Computed values

At the r2SCAN level, MgPr2Si2 [P4/mbm] shows a lowest principal value of ρ_e-ph at room temperature from the r2SCAN functional of 45.80 uOhm cm, a resistivity anisotropy ρ_max/ρ_min (r2SCAN) of 1.19, a ρ_ph(77 K) from Ziman's formula with r2SCAN of 7.25 uOhm cm, a phonon-limited (1/ρ)(dρ/dT) at room temperature from r2SCAN of 0.371 % per K, a Drude relaxation time at room temperature (r2SCAN) of 13.9 fs and a ħω_p (r²SCAN) of 2.61 eV.